First-principles data

Calculations on solid Cr(tmeda)(BH4)2 (molecular solid, C2/c, 2 f.u. per primitive cell) with rev-vdW-DF2 (remark: this method missed its lab check on differences between like compounds; this functional's sublimation energies depend on the pseudopotentials) yield a static sublimation energy (no vibrations) of 156.0 kJ/mol, a sublimation enthalpy at 298 K of 149.4 kJ/mol, an energy to separate the crystal into unrelaxed molecules of 166.6 kJ/mol and an energy change of a free molecule on relaxing from its shape in the crystal of -10.6 kJ/mol. Calculations on solid In2(C8H5F3NO)2(OtBu)4 (C8H5F3NO has SMILES [O-]C(=Cc1ccccn1)C(F)(F)F) (molecular crystal, space group P21/c, 4 formula units per primitive cell, hypothetical packing copied from the Al analogue) with r²SCAN+rVV10//rev-vdW-DF2 (remark: the same calculation in rev-vdW-DF2 missed its lab check on differences between like compounds) yield a static sublimation energy (no vibrations) of 179.4 kJ/mol and a sublimation enthalpy at 298 K (estimated as the static energy minus 2RT) of 174.5 kJ/mol. With r²SCAN+rVV10//rev-vdW-DF2, we obtain for solid Bi(C8H18PS2)3 (C8H18PS2 has SMILES CC(C)CP(=S)([S-])CC(C)C) (molecular solid, P21/c, 4 f.u. per primitive cell) (remark: the same calculation in rev-vdW-DF2 missed its lab check on differences between like compounds) a static sublimation energy (no vibrations) of 199.5 kJ/mol and a sublimation enthalpy at 298 K (estimated as the static energy minus 2RT) of 194.6 kJ/mol. With PBE0-D4//rev-vdW-DF2, we obtain for solid V(C10H21O)3O (C10H21O has SMILES CC(C)(C)C(C)([O-])C(C)(C)C) (ordered model of a disordered molecular solid, C2/c symmetry, primitive-cell Z = 4) (remark: the same calculation in rev-vdW-DF2 missed its lab check on differences between like compounds) a static sublimation energy (no vibrations) of 124.0 kJ/mol, a sublimation enthalpy at 298 K (estimated as the static energy minus 2RT) of 119.0 kJ/mol and a D4 dispersion part of the static sublimation energy of 157.2 kJ/mol. Calculations on solid Co(C12H28NSi2)2 (C12H28NSi2 has SMILES CC(C)(C)C(=C[Si](C)(C)C)[N-][Si](C)(C)C) (molecular solid, C2/c, 2 f.u. per primitive cell) with rev-vdW-DF2 (remark: this method missed its lab check on differences between like compounds; this functional's sublimation energies depend on the pseudopotentials) yield a static sublimation energy (no vibrations) of 146.2 kJ/mol, a sublimation enthalpy at 298 K (estimated as the static energy minus 2RT) of 141.3 kJ/mol, an energy to separate the crystal into unrelaxed molecules of 153.5 kJ/mol and an energy change of a free molecule on relaxing from its shape in the crystal of -7.3 kJ/mol. With PBE0-D4//rev-vdW-DF2, we obtain for solid Fe(C8H13O3)3 (C8H13O3 has SMILES CC([O-])=CC(=O)OC(C)(C)C) (molecular solid, P21/c, 4 f.u. per primitive cell) (remark: the same calculation in rev-vdW-DF2 missed its lab check on differences between like compounds) a static sublimation energy (no vibrations) of 137.7 kJ/mol, a sublimation enthalpy at 298 K (estimated as the static energy minus 2RT) of 132.7 kJ/mol and a D4 dispersion part of the static sublimation energy of 163.6 kJ/mol. With r²SCAN+rVV10//rev-vdW-DF2, we obtain for solid Mo(iPr-amd)(C3H7N)Cl3 (C3H7N has SMILES CC(C)[N-2]) (hypothetical molecular crystal built by substitution in the W analogue's structure, P21/c, 8 f.u. in the primitive cell, crystallographic disorder replaced by an ordered arrangement) (remark: the same calculation in rev-vdW-DF2 missed its lab check on differences between like compounds) a static sublimation energy (no vibrations) of 135.6 kJ/mol and a sublimation enthalpy at 298 K (estimated as the static energy minus 2RT) of 130.6 kJ/mol. Calculations on solid Fe(C11H19Si)2 (C11H19Si has SMILES CC(C)(C)[Si](C)(C)[c-]1cccc1) (molecular crystal, space group Pbcn, 4 formula units per primitive cell) with r²SCAN-D4//rev-vdW-DF2 (remark: the same calculation in rev-vdW-DF2 missed its lab check on differences between like compounds) yield a static sublimation energy (no vibrations) of 122.1 kJ/mol, a sublimation enthalpy at 298 K (estimated as the static energy minus 2RT) of 117.2 kJ/mol and a D4 dispersion part of the static sublimation energy of 89.0 kJ/mol. With rev-vdW-DF2, we obtain for solid La(thd)3(C7H10N2) (C7H10N2 has SMILES CN(C)c1ccncc1) (molecular crystal, space group P21, 2 formula units per primitive cell, hypothetical packing copied from the Sm analogue) (remark: this method missed its lab check on differences between like compounds; this functional's sublimation energies depend on the pseudopotentials) a static sublimation energy (no vibrations) of 224.6 kJ/mol, a sublimation enthalpy at 298 K (estimated as the static energy minus 2RT) of 219.7 kJ/mol, an energy to separate the crystal into unrelaxed molecules of 245.9 kJ/mol and an energy change of a free molecule on relaxing from its shape in the crystal of -21.3 kJ/mol. With r²SCAN+rVV10//rev-vdW-DF2, we obtain for solid Mn(C12H28NP2S2)2 (C12H28NP2S2 has SMILES CC(C)P(=S)(N=P([S-])(C(C)C)C(C)C)C(C)C) (molecular crystal, space group P-1, 2 formula units per primitive cell) (remark: the same calculation in rev-vdW-DF2 missed its lab check on differences between like compounds) a static sublimation energy (no vibrations) of 212.9 kJ/mol and a sublimation enthalpy at 298 K (estimated as the static energy minus 2RT) of 207.9 kJ/mol. With r²SCAN-D4//rev-vdW-DF2, we obtain for solid Ti(C6H6NO)2(OiPr)2 (C6H6NO has SMILES Cc1cccc([O-])n1) (molecular solid, P21/c, 8 f.u. per primitive cell) (remark: the same calculation in rev-vdW-DF2 missed its lab check on differences between like compounds) a static sublimation energy (no vibrations) of 126.4 kJ/mol, a sublimation enthalpy at 298 K (estimated as the static energy minus 2RT) of 121.4 kJ/mol and a D4 dispersion part of the static sublimation energy of 78.8 kJ/mol. With rev-vdW-DF2, we obtain for solid Os(C14H20Si2) (C14H20Si2 has SMILES C[Si](C)(c1ccc[cH-]1)[Si](C)(C)[c-]1cccc1) (molecular solid, P21/c, 4 f.u. per primitive cell) (remark: this method missed its lab check on differences between like compounds; this functional's sublimation energies depend on the pseudopotentials) a static sublimation energy (no vibrations) of 118.2 kJ/mol, a sublimation enthalpy at 298 K (estimated as the static energy minus 2RT) of 113.2 kJ/mol, an energy to separate the crystal into unrelaxed molecules of 122.3 kJ/mol and an energy change of a free molecule on relaxing from its shape in the crystal of -4.1 kJ/mol. With r²SCAN-D4//rev-vdW-DF2, we obtain for solid Nb(C11H19N2)3Cl2 (C11H19N2 has SMILES CC(C)(C)c1cc(C(C)(C)C)[n-]n1) (molecular solid, P21/c, 4 f.u. per primitive cell) (remark: the same calculation in rev-vdW-DF2 missed its lab check on differences between like compounds) a static sublimation energy (no vibrations) of 149.5 kJ/mol, a sublimation enthalpy at 298 K (estimated as the static energy minus 2RT) of 144.5 kJ/mol and a D4 dispersion part of the static sublimation energy of 112.7 kJ/mol. Calculations on solid Dy(C12H26N5)(C5H5)2 (C12H26N5 has SMILES CC(C)N=C(N=C(N(C)C)N(C)C)[N-]C(C)C) (molecular solid, P-1, 2 f.u. per primitive cell) with r²SCAN-D4//rev-vdW-DF2 (remark: the same calculation in rev-vdW-DF2 missed its lab check on differences between like compounds) yield a static sublimation energy (no vibrations) of 130.5 kJ/mol, a sublimation enthalpy at 298 K (estimated as the static energy minus 2RT) of 125.6 kJ/mol and a D4 dispersion part of the static sublimation energy of 90.4 kJ/mol. With rev-vdW-DF2, we obtain for solid La(bipy)(hfac)3 (hypothetical molecular crystal built by substitution in the Tb analogue's structure, P-1, 4 f.u. in the primitive cell, crystallographic disorder replaced by an ordered arrangement) (remark: this method missed its lab check on differences between like compounds; this functional's sublimation energies depend on the pseudopotentials) a static sublimation energy (no vibrations) of 173.0 kJ/mol, a sublimation enthalpy at 298 K (estimated as the static energy minus 2RT) of 168.0 kJ/mol, an energy to separate the crystal into unrelaxed molecules of 189.2 kJ/mol and an energy change of a free molecule on relaxing from its shape in the crystal of -16.3 kJ/mol. With rev-vdW-DF2, we obtain for the sublimation 1/2 Zr2(C7H17N2O)2(OEt)6(s) → ZrC13H32N2O4(g) (C7H17N2O has SMILES CN(C)CC([O-])CN(C)C) (hypothetical molecular crystal built by substitution in the Ti analogue's structure, P-1, 2 f.u. in the primitive cell, crystallographic disorder replaced by an ordered arrangement) (remark: this method missed its lab check on differences between like compounds; this functional's sublimation energies depend on the pseudopotentials) a static sublimation energy (no vibrations) of 174.5 kJ/mol and a sublimation enthalpy at 298 K (estimated as the static energy minus 2RT) of 169.5 kJ/mol. With r²SCAN-D4//rev-vdW-DF2, we obtain for solid Zr(C6H6NO)2(OtBu)2 (C6H6NO has SMILES [O-]Cc1ccccn1) (molecular crystal, space group P21/c, 8 formula units per primitive cell, hypothetical packing copied from the Ti analogue) (remark: the same calculation in rev-vdW-DF2 missed its lab check on differences between like compounds) a static sublimation energy (no vibrations) of 144.1 kJ/mol, a sublimation enthalpy at 298 K (estimated as the static energy minus 2RT) of 139.1 kJ/mol and a D4 dispersion part of the static sublimation energy of 83.9 kJ/mol. Calculations on solid C15H39N4SbSi3 (SMILES C[Si](C)(C)[N]1CCN2CC[N]([Si](C)(C)C)[Sb]1[N]([Si](C)(C)C)CC2) (molecular crystal, space group R-3, 2 formula units per primitive cell) with r²SCAN-D4//rev-vdW-DF2 (remark: the same calculation in rev-vdW-DF2 missed its lab check on differences between like compounds) yield a static sublimation energy (no vibrations) of 121.6 kJ/mol, a sublimation enthalpy at 298 K of 117.8 kJ/mol and a D4 dispersion part of the static sublimation energy of 89.8 kJ/mol. Calculations on solid Cd(C6H12N2)(Me)2 (C6H12N2 has SMILES C1CN2CCN1CC2) (4 formula units per primitive unit cell of the Pnma molecular crystal) with r²SCAN+rVV10//rev-vdW-DF2 (remark: the same calculation in rev-vdW-DF2 missed its lab check on differences between like compounds) yield a static sublimation energy (no vibrations) of 123.1 kJ/mol and a sublimation enthalpy at 298 K of 117.9 kJ/mol. Calculations on the sublimation 1/2 Sr2(C9H19N4)4(s) → SrC18H38N8(g) (C9H19N4 has SMILES CC(=CC(C)=NN(C)C)[N-]N(C)C) (molecular solid, P21/c, 2 f.u. per primitive cell) with r²SCAN-D4//rev-vdW-DF2 (remark: the same calculation in rev-vdW-DF2 missed its lab check on differences between like compounds) yield a static sublimation energy (no vibrations) of 153.3 kJ/mol and a sublimation enthalpy at 298 K (estimated as the static energy minus 2RT) of 148.4 kJ/mol. Calculations on solid Ti(C10H18N2P)3 (C10H18N2P has SMILES CC(C)(C)c1n[n-]c(C(C)(C)C)p1) (ordered model of a disordered molecular solid, P-1 symmetry, primitive-cell Z = 2) with rev-vdW-DF2 (remark: this method missed its lab check on differences between like compounds; this functional's sublimation energies depend on the pseudopotentials) yield a static sublimation energy (no vibrations) of 176.0 kJ/mol, a sublimation enthalpy at 298 K (estimated as the static energy minus 2RT) of 171.0 kJ/mol, an energy to separate the crystal into unrelaxed molecules of 180.3 kJ/mol and an energy change of a free molecule on relaxing from its shape in the crystal of -4.3 kJ/mol. With PBE0-D4//rev-vdW-DF2, we obtain for solid Os(C9H12)(acac)2 (C9H12 has SMILES C1=CC2CC=CC(C1)C2) (molecular crystal, sp. gr. P-1, Z(primitive) = 2, assumed isotypic with the Ru analogue) (remark: the same calculation in rev-vdW-DF2 missed its lab check on differences between like compounds) a static sublimation energy (no vibrations) of 121.8 kJ/mol, a sublimation enthalpy at 298 K of 116.6 kJ/mol and a D4 dispersion part of the static sublimation energy of 136.6 kJ/mol. With r²SCAN+rVV10//rev-vdW-DF2, we obtain for the sublimation 1/2 Cu2(C6H6F9O3P)4(O2CCF3)2(s) → CuC14F21H12O8P2(g) (C6H6F9O3P has SMILES FC(F)(F)COP(OCC(F)(F)F)OCC(F)(F)F) (molecular crystal, space group P21/c, 2 formula units per primitive cell, an ordered model of a disordered crystal) (remark: the same calculation in rev-vdW-DF2 missed its lab check on differences between like compounds) a static sublimation energy (no vibrations) of 212.6 kJ/mol and a sublimation enthalpy at 298 K of 207.5 kJ/mol. With r²SCAN-D4//rev-vdW-DF2, we obtain for the sublimation Mg2(C9H20NSi)4(s) → Mg2(C9H20NSi)4(g) (C9H20NSi has SMILES C[Si](C)(C)[N-]C1CCCCC1) (crystalline molecular solid, P-1 symmetry, primitive-cell Z = 1) (remark: the same calculation in rev-vdW-DF2 missed its lab check on differences between like compounds) a static sublimation energy (no vibrations) of 178.7 kJ/mol, a sublimation enthalpy at 298 K of 178.1 kJ/mol and a D4 dispersion part of the static sublimation energy of 135.7 kJ/mol.